DFT results

crystal & space group & case & theory & remark & result \\
\hline
magnesium zinc sulfide (MgZnS$_{2}$) & I-42d & (110) surface, slab thickness = 7.8 Å & HISS & - & ionization potential 7.4 eV \\
MgAs2P2 & P21/c & - & WC & - & E$_{form}$ -0.2 eV atom⁻¹ \\
InSn2Te3 & P-3m1 & (11-20) surface, 6.6 Å film & DFT (LDA) & - & workfunction 4.7 eV \\
intermetallic CoCu$_{3}$In$_{6}$ & P3m1 & - & DFT-r2SCAN & - & density of states N(E) averaged over approximately E$_{F}$ ± 0.2 eV 0.307 states/eV per atom \\
NbMnRu2 & P4/mmm & - & DFT-r2SCAN & - & cell parameter a 4.304 Å; unit cell dimension c 3.175 Å \\
intermetallic SrZnGa$_{2}$Sn(100) surface & Imm2 & slab thickness = 8.9 Å & DFT-r2SCAN & doubtful & density of states N(E) averaged over approximately E$_{F}$ ± 0.2 eV 0.334 states/eV per atom \\
hafnium titanium carbide (Hf$_{7}$TiC$_{8}$) & P4/mmm & point defect P$_{\mathrm{C}}$ (site 1 of 4), 1 in every 16 substituted & DFT-r2SCAN & - & cell parameter a 4.654 Å; unit cell dimension c 9.289 Å; average distance from the dopant site to its 6 nearest neighbors 2.444 Å; ΔV/V (per-atom volumes) 2.803 % \\
intermetallic Ta$_{3}$W$_{2}$Mo$_{2}$(010) surface & P-1 & slab thickness = 11.9 Å & DFT-r2SCAN & - & surface energy 3.4 J m⁻² \\
pyrite-type palladium pernitride & - & neutral point defect V$_{\mathrm{Pd}}$, in the palladium-rich limit, using a cell of 48 atoms & DFT-PBEsol & doubtful & defect formation energy 1.1 eV \\
intermetallic CrPd$_{4}$ & I4/m & - & DFT-HSE06 & not the ground state; doubtful: it includes the strain energy of another functional's geometry & E$_{form}$ -0.2 eV atom⁻¹ \\
magnesium lanthanum rhodium silicide (MgLaRhSi$_{2}$) & I-4m2 & (100) surface, slab thickness = 10.3 Å & DFT-PBEsol & - & calculated band gap 0.0 eV \\
Sr2AlNbO6 & Fm-3m & In substituting for Sr, 1 in 8 & DFT-PBEsol & - & substitutional energy 5.9 eV \\
HfTe3 & P21/m & Ti substituting for Hf, 1 in 8 & r²SCAN+D3(BJ) & - & cell parameter a 5.879 Å; b lattice parameter 3.893 Å; unit cell dimension c 10.16 Å; average distance from the dopant site to its 8 nearest neighbors 2.934 Å; ΔV/V (per-atom volumes) -0.737 % \\
rubidium zinc germanide (Rb$_{2}$ZnGe) & Cmcm & - & PET-OMAD-S+D3(BJ) (machine-learned potential) & - & E$_{form}$ -0.1 eV atom⁻¹ \\
Hg$_{3}$ZnSeTe$_{3}$ & R3m & - & DFT-r2SCAN & - & cell parameter a 4.501 Å; unit cell dimension c 44.18 Å \\
Ca$_{2}$Hf$_{2}$Ge$_{2}$O$_{9}$Cl & P1 & intermediate defect pair & MS0 & doubtful: it includes the strain energy of another functional's geometry & E$_{int}$ of the pair (< 0 for attraction) -2.658 eV \\
intermetallic Co$_{4}$Ni & I4/m & - & PET-OMat-S (machine-learned potential) & - & lowest optical-branch frequency at the BZ center (negative for an imaginary mode) 187.9 cm⁻¹ \\
intermetallic TaNi & P4/mmm & neutral point defect B$_{\mathrm{i}}$, 32 atoms per supercell & DFT-HSE06 & - & density of states N(E) averaged over approximately E$_{F}$ ± 0.4 eV 0.676 states/eV per atom \\
Sr$_{2}$H$_{3}$NO$_{6}$ & P-62m & point defect Si$_{\mathrm{N}}$, with 16.7% silicon & DFT-PBEsol & - & calculated widest band gap in the vicinity of the Fermi level 2.966 eV; calculated E$_{LUMO}$ − E$_{HOMO}$ 0.000 eV \\
intermetallic TiMn$_{2}$Pt$_{3}$ & Cmmm & - & DFT-r2SCAN & not the ground state; doubtful & average volume per atom 15 Å³ per atom \\
tantalum tungsten molybdenum sulfide (TaW$_{2}$MoS$_{8}$) & Cm & point defect Se$_{\mathrm{S}}$ (site 1 of 8), 1 in every 32 substituted & DFT-r2SCAN & - & density of states N(E) averaged over approximately E$_{F}$ ± 0.4 eV 0.234 states/eV per atom \\
MnCo2Si & P4/mmm & As substituting for Si, 1 in 8 & r²SCAN+rVV10 & - & density of states N(E) averaged over approximately E$_{F}$ ± 0.4 eV 0.305 states/eV per atom; spin polarisation in the vicinity of the Fermi level 88.97 %; cell spin magnetic moment 41 Bohr magnetons; maximum spin magnetic moment on a single atom 3.202 Bohr magnetons \\
CoRh3As4P4 & P1 & - & DFT-PBEsol & doubtful & conduction-band effective mass 0.36 mₑ \\
ZnTiO$_{3}$ (zinc metatitanate) & Cmc2$_{1}$ & (110) surface, slab thickness = 11.8 Å & DFT (LDA) & doubtful: it includes the strain energy of another functional's geometry & surface energy 1.3 J m⁻² \\
CaMg8Y3 & P3m1 & neutral Y vacancy (next to 12 Mg and 4 Y), 36-atom cell, from the pure elements & PET-OMat-S (machine-learned potential) & - & defect formation energy 1.7 eV \\
Ge$_{4}$Se$_{3}$Te & P2$_{1}$/m & free-standing 2D crystal, 1 ML & GW (G₀W₀@PBEsol) & - & calculated minimum direct energy gap 1.942 eV \\
Ta5Mo4Fe & P4/mmm & neutral Mo vacancy (14-fold site), 40-atom cell & DFT-r2SCAN & - & greatest distance moved by any host atom 0.043 Å \\
intermetallic Fe$_{7}$Rh & R-3m & neutral point defect V$_{\mathrm{Rh}}$, in the iron-rich limit, using a cell of 32 atoms & MACE-MPA-0 (machine-learned potential) & - & defect formation energy 2.1 eV \\
Ga$_{6}$PSb$_{5}$ & C2 & - & DFT-PBEsol & - & E$_{form}$ -0.1 eV atom⁻¹ \\
intermetallic Ca$_{4}$Ag$_{3}$Bi & R-3m & - & vdW-DF-cx & - & E$_{form}$ -0.5 eV atom⁻¹ \\
Ni$_{2}$Ge (dinickel germanide) & P6$_{3}$/mmc & point defect Mn$_{\mathrm{Ge}}$, with 25% manganese & DFT-PBEsol & - & density of states N(E) averaged over approximately E$_{F}$ ± 0.4 eV 0.688 states/eV per atom; spin polarisation in the vicinity of the Fermi level -0.26 %; cell spin magnetic moment 4.4 Bohr magnetons; maximum spin magnetic moment on a single atom 3.185 Bohr magnetons \\
SrCaMgAsSb(100) surface & Cmc2$_{1}$ & slab thickness = 9.0 Å & HISS & - & calculated band gap 1.3 eV \\